Simulation summary

C(i) diffusion in wolfram (W) (No. 229) (C in 4-fold W coordination at the rate-determining saddle point for three-dimensional diffusion) was studied in r²SCAN, where its shortest C-W distance equals 1.99 Å, its distance of C from the nearest ideal W site equals 1.77 Å and its length of C's hop equals 1.59 Å.